When bare GaAs(110) following hydrogen adsorption, 3.0 × 10¹⁴ cm⁻² H added (1.35 nm² surface cell) is calculated with r2SCAN+rVV10 (remark: from a provisional projection), the initial-state average ICOHP of the back bonds to Ga left unbroken, for surface As that gains 1 added H neighbors is -5.25 eV and the ICOHP_avg,after of retained As–Ga back bonds for surface As coordinated by 1 added H is -4.87 eV.
We ran harmonic transition-state theory on r2SCAN+rVV10//rev-vdW-DF2 on HI* → H* + I* on CH2CHCH2-precovered Mo(110) (2.7 CH2CHCH2/nm²) (surface cell area 1.12 nm²) (remark: the same calculation in rev-vdW-DF2 missed its lab check on clean surfaces' barriers; any barrier to entering the layer is left out) and found that its log₁₀ of the reaction probability per gas-surface collision at 300 °C, without blocking by the layer is 0.0.
When initially bare (110)-oriented rutile GeO2 after replacement of 5.6 × 10¹⁴ O atoms/cm² with 2 F per atom removed (1.07 nm² surface cell) is calculated with r2SCAN+rVV10 (remark: sensitive to the slab's thickness), the mean Bader charge before modification of surface Ge bonded to 1 F of the added atoms is 2.53 e, the Q_Bader (mean, after modification) of surface Ge bonded to 1 added F is 2.63 e, the mean Ge–O back-bond length before modification, for back bonds that stay intact, surface Ge bonded to 1 of the added F is 1.852 Å and the mean interatomic distance along intact Ge–O back bonds in the modified surface, for surface Ge binding 1 added F is 1.918 Å.
When polar orthorhombic (Pca21) Hf0.5Zr0.5O2 with Ti on 12.5% of the cation sites ((111) film at +2% biaxial strain, one quasi-random Hf14Zr14Ti4O64 cell) is calculated with r2SCAN+rVV10, the CN_eff(O) is 3.2 and the mean bond length around O is 2.110 Å.
We ran r2SCAN on r2SCAN+rVV10 geometries on one He atom in Ta3N5 in the amorphous state (remark: not checked against measurements; a learned potential made the glass; in some cells counted from a lower form of the glass) and found that its migration barrier from the lowest-energy site to the highest saddle point on the most favorable path through the glass, median across 5 simulation cells is 1.62 eV.
When a Ru atom (bonded to 9 C, and to Ga of the surface) of intact adsorbed RuCp2 on bare GaN(10-10) surface (adsorbed at an areal density of 1.01/nm²) is calculated with r2SCAN ΔSCF on r2SCAN+rVV10 geometries (remark: not checked against measurements; partly dissociated, with a bond stretched by over 18%; less sure for a transition metal in a compound), the core-level Ru 3d5/2 binding-energy shift (relative to Ru bonded to 10 C in gaseous RuCp2) is -0.35 eV, the initial-state part of the Ru 3d5/2 shift (relative to Ru bonded to 10 C in gaseous RuCp2) is 1.26 eV and the final-state (screening) part of the Ru 3d5/2 shift (relative to Ru bonded to 10 C in gaseous RuCp2) is -1.61 eV.
We ran DFT-r2SCAN on wurtzite GaN co-doped with Li (8.33% of cation sites) and Zr (16.7% of cation sites) (no applied stress, one SQS realization with cell contents Ga36Zr8Li4N48) (remark: not checked against measurements) and found that its lattice parameter a is 3.273 Å and its lattice constant c is 5.194 Å.
When a Ga atom (neighbours O at 1.78, 1.79, 1.83 and 1.93 Å; nearest metal In at 3.02 Å; 2.43 Å from the defect) at interstitial H (charge +1; as a hydroxyl; nearest metals Ga at 2.2 Å, Ga at 2.4 Å, Ga at 2.7 Å, Ga at 2.7 Å and Ga at 2.8 Å) in amorphous indium gallium oxide with an atomic In:Ga ratio of 1:2 is calculated with DFT-r2SCAN (remark: not checked against measurements; a learned potential made the glass; includes a lasting rearrangement of the glass; without the cell's charged background, about 0.2 eV higher per unit of positive charge; with the core hole its sign may differ), the Ga 1s XPS binding energy shift (initial-state approximation) referenced to the mean of all Ga sites in the defect-free film is 0.03 eV and the change in the atom's initial-state Ga 1s binding energy on introducing the defect is 0.42 eV.
When CH3 adsorbed on the F-precovered (16.9 nm⁻²), Si-terminated (112) surface of tetragonal MoSi2 (surface cell area 1.24 nm²) is calculated with optB88-vdW//rev-vdW-DF2 (remark: the same calculation in rev-vdW-DF2 missed its lab check on clean surfaces; the surface itself rearranges; the layer rearranges into a higher form than its reference, and a lower one may exist; the layer has a lower arrangement that the search missed; may include a further rebuilding of the surface), the energy of adsorption (negative = exothermic) is -1.88 eV and the shift in adsorption energy vs. the clean surface (positive if weaker) is 0.94 eV.
We ran DD-PBE0 on HSE06 geometries on Sc on Hf's site next to a vacancy of O in HfZrO4 (Pc) (polar orthorhombic phase, Hf and Zr in alternate (001) planes, charge +2, spin 1/2, on the O site with 2 Hf and 1 Zr at a mean 2.11 Å, about C1 symmetry, nucleus: O with 2 Zr at 2.17 to 2.27 Å and 1 Sc at 2.24 Å, with the most spin) and found that its ¹⁷O A_iso is -43.5 MHz, its electron–nuclear dipolar coupling constant T for ¹⁷O (A∥ = A_iso + 2T) is -118 MHz, its ¹⁷O NQCC is -13.2 MHz and its spin-up minus spin-down electron count in the atom's Voronoi cell is 0.782 electrons.
We ran DFT-r2SCAN on a Ga atom (neighbours O at 1.81, 1.82, 1.85 and 1.87 Å; nearest metal Zn at 3.10 Å) in amorphous oxide with a metal composition of In:Ga:Zn = 1:1:4 (undefected host, quenched structure no. 6) (remark: not checked against measurements; a learned potential made the glass) and found that its Ga 1s XPS binding energy shift (initial-state approximation) referenced to the mean of all Ga sites in the defect-free film is -0.41 eV.
When Re on Mg's site in MgZnO2 (Pmc21) (an ordered alloy, in the growth that favours it most, with chemical potentials relative to the elements of 0 eV for Re and -3.48 eV for Mg) is calculated with r2SCAN with HSE06 band edges (remark: the host itself is unstable; the chemical potentials are unsure; an unsure finite-size correction; not checked against measurements), the defect formation energy at the valence band maximum (q = +4) is -4.86 eV, the defect formation energy at the valence band maximum (q = +3) is -4.19 eV and the ΔH_f (E_F = E_VBM + E_g/2) is 1.61 eV.
We ran RPBE//rev-vdW-DF2 on Ni(CH2CHCH2)2* → Ni(CH2CHCH2)(CH2CHCH)* + H* on Ni-precovered Al/Ni-terminated NiAl(110) (22.4 Ni/nm²) (surface cell area 0.94 nm²) (remark: the surface itself rearranges; it binds differently on the clean surface) and found that its change in transition-state energy from the clean surface, with both energies relative to the gas is -2.17 eV.
When the reaction TaBr5* → TaBr4* + Br* on Al-terminated Al3Ta(110) precovered with 7.2 Br per nm² (surface cell area 1.4 nm²) is calculated with harmonic transition-state theory on optB88-vdW//rev-vdW-DF2 (remark: the same calculation in rev-vdW-DF2 missed its lab check on clean surfaces' barriers; the surface itself rearranges; the layer has a lower arrangement that the search missed; the layer rearranges into a higher form than its reference, and a lower one may exist; may include a further rebuilding of the surface; only an estimate, as no saddle converged; may be too fast, as any rise to the separated fragments isn't counted), the log10(k_1/s⁻¹), forward step, T = 200 °C is 1.9, the log10(k_1/s⁻¹), forward step, T = 300 °C is 3.8 and the log10(k_1/s⁻¹), forward step, T = 400 °C is 5.1.
We ran PBEsol on HSE06 geometries on the N-vacancy pair (N(O)–V(O)) in zircon-type ZrSiO4 (charge +2, spin 1/2, about Cs symmetry, nucleus: Zr with 6 O at 2.05 to 2.33 Å and 1 N at 2.23 Å, 2.23 Å from the atom with the most spin) (remark: the isotropic part lacks core polarization) and found that its ⁹¹Zr anisotropic hyperfine coupling constant b (A∥ = a + 2b) is 0.88 MHz.
When a single Ru adatom at an A step (with a square microfacet), with W in every third site of its edge, of Ru(0001) is calculated with RPBE (remark: the same calculation in r2SCAN+rVV10 missed its lab check on metal adatoms; the added element's arrangement is assumed), the E_ads(step foot) relative to the gas-phase atom (negative = exothermic) is -5.910 eV.
We ran r2SCAN with semicore states on an O atom (bonded to 2 In and 1 Ga at 1.85 to 2.15 Å) in amorphous In-Ga-Zn oxide (In:Ga:Zn = 3:2:1) (defect-free, quenched sample 6) (remark: such values missed their lab check; a learned potential made the glass) and found that its C_Q(¹⁷O) is 5.32 MHz.
When a single titanium adatom at a close-packed step of Pt(100) is calculated with RPBE (remark: the adatom is metastable, as it's lower once it enters or rearranges the surface), the E_step − E_terrace (adatom at the lower step edge) is -0.288 eV.
When the gas-phase ligand-exchange reaction SnH(CH3)3 + AlH3 → SnH2(CH3)2 + AlH2(CH3) is calculated with ωB97X-D3(BJ), the activation entropy ΔS‡ at 298 K and 1 bar for the singlet pathway from isolated reactants is -153.5 J/(mol K) and the ΔZPE‡ (singlet, relative to separated reactants) is 11.4 kJ mol⁻¹.
We ran r2SCAN+rVV10 on the etch step (*N)2(*NH)Hf(NH2) + HCl(g) → (*N)2(*NH)HfCl + NH3(g) (HCl replacing NH2; Hf in place of the reacting Si atom; the site also has a dative bond to *NH) on β-Si3N4(0001) with 6.0 NH2 and 6.0 NH per nm² (1.50 nm² cell) and found that its d(Hf–Cl) of the new bond in the product is 2.44 Å.
We ran DFT-r2SCAN on an O atom (bonded to 1 In, 1 Ga and 1 Zn; 3.09 Å from the defect) at an O vacancy holding one H (charge +1; as H on metal; the missing O was bonded to 1 Ga and 3 Zn; nearest metals Zn at 1.8 Å, Zn at 2.0 Å, Zn at 2.3 Å, Ga at 2.9 Å and Zn at 3.4 Å) in amorphous oxide with a metal composition of In:Ga:Zn = 2:1:3 (remark: not checked against measurements; a learned potential made the glass; without the cell's charged background, about 0.2 eV higher per unit of positive charge; with the core hole its sign may differ) and found that its O 1s XPS binding energy shift (initial-state approximation) referenced to the mean of all O sites in the defect-free film is 0.07 eV and its change in the atom's initial-state O 1s binding energy on introducing the defect is -0.03 eV.
We ran DFT-r2SCAN on N on Ge's site at the perfect screw dislocation in Ge (Fd-3m) (Burgers vector 1/2⟨110⟩, line along ⟨110⟩, core structure: glide set, reconstructed with a double period, one defect per 16.1 Å of line) (remark: not checked against measurements) and found that its charge transition level ε(+1/0) in the bulk, relative to the VBM is 0.11 eV and its charge transition level ε(0/-1) in the bulk, relative to the VBM is 0.22 eV.
When the C-Ga pair (C(N)–Ga(Al)) in 2H-aluminium nitride (ground-state structure at each charge state q) is calculated with DD-r2SCAN (remark: not checked against measurements), the algebraically smallest eigenvalue of P_ij, the elastic dipole tensor, in the -1 charge state with E_F at the valence-band edge (positive if the crystal expands) is 2.1 eV, the intermediate principal value of the elastic dipole tensor (positive = expansive) for charge state -1, Fermi level at the VBM is 12.4 eV and the P_max(q = -1, E_F = E_VBM), largest eigenvalue of the elastic dipole tensor (positive = expansion) is 12.4 eV.
We ran DFT-r2SCAN on the Be-Si pair (Be(Ga)–Si(In)) in CuAu-I ordered InGaAs2 (In and Ga in alternate (001) planes (the real alloy is mostly random), charge 0, C1 symmetry, local vibrational mode: the 2nd highest of 6) and found that its mode kinetic energy fraction on the defect Be is 0.92, its fraction of the mode's kinetic energy on one As atom 2.30 Å from the defect Be atom is 0.02 and its angle between the c axis and the displacement of the defect Be atom is 78 deg.
We ran HSE06 on r2SCAN geometries on a Zn atom (bonded to 4 O; 2.35 Å from the defect) at interstitial H (charge +1; as a hydroxyl; nearest metals Zn at 2.4 Å, Ga at 2.4 Å, In at 2.6 Å, In at 2.6 Å and In at 2.7 Å) in amorphous oxide with a metal composition of In:Ga:Zn = 1:2:1 (remark: such values missed their lab check; a learned potential made the glass) and found that its ⁶⁷Zn quadrupole coupling constant (C_Q) is 25.1 MHz.
We ran DFT-HSE06 on the Si-Sn pair (Si(Hf)–Sn(Hf)) in monoclinic hafnium(IV) oxide (P21/c) (charge -1, spin 1/2, about C1 symmetry, nucleus: Sn with 6 O at 2.05 to 2.44 Å, part of the defect and with the most spin) (remark: this charge is never the stable one; the isotropic part lacks core polarization) and found that its isotropic component of the tin-119 hyperfine tensor is -22147 MHz and its A_dip(¹¹⁹Sn) (A∥ = A_iso + 2A_dip) is -121 MHz.
When CH3COOH* on bare GaP(110) (molecular adsorption, coverage 0.80 nm⁻²) is calculated with HSE06-D3//r2SCAN+rVV10 (remark: the same calculation in r2SCAN+rVV10 missed its lab check), the adsorption energy, defined as E(adsorbate/surface) − E(surface) − E(free adsorbate) is -1.19 eV.
We ran r2SCAN-D4//ωB97X-D3(BJ) on the RC of the gas-phase abstraction step H + Zr(N(CH3)2)4 → H2 + Zr(CH3NCH2)(N(CH3)2)3 (doublet state) (remark: not checked against measurements) and found that its enthalpy change from the free reactants at 298 K is -54.5 kJ mol⁻¹.
We ran r2SCAN on r2SCAN+rVV10 geometries on a Si atom (bonded to N and 3 C) of intact adsorbed SiMe3(NMe2) on clean hexagonal La2O3(0001) (adsorbed at an areal density of 0.83/nm²) and found that its ground-state Bader charge of Si is 2.86 e.
When K_Ni in a-Ni60Nb40 (mean across local environments, one per site) is calculated with DFT-r2SCAN (remark: not checked against measurements; a learned potential made the glass; only 2 sites gave a value), the E_sub (vs. bulk K and bulk Ni) is 5.73 eV.
When a Si dangling bond (backed by two N and one O) with an added SH near the Si2N2O/Si(001) interface (distance from interface 2 into the amorphous Si2N2O: 3.4 Å) is calculated with DFT-r2SCAN (remark: one site in one model; the site was built around H, so may be tight; a lower structure may be missing; its depth differs with its charge; not checked against measurements), the E_b (positive if bound) relative to an isolated SH radical at fixed charge 0 is 1.45 eV, the ΔE_b (positive if bound) relative to a free SH radical for E_F = E_VBM(Si) is 0.10 eV, the energy released on binding a free SH radical, Fermi level at the middle of the Si band gap is 0.47 eV and the SH binding energy vs. the free radical, positive when bound, E_F at the Si CBM is 0.85 eV.
When Ru on the Al site in InAl3As4 (P-43m) (atomically ordered alloy, each species in equilibrium with its pure elemental phase) is calculated with rev-vdW-DF2 with HSE06 band edges (remark: not checked against measurements), the ΔH_f (E_F = E_VBM + E_g/2) is 2.94 eV and the most stable charge state with the Fermi level at midgap is 0.00 e.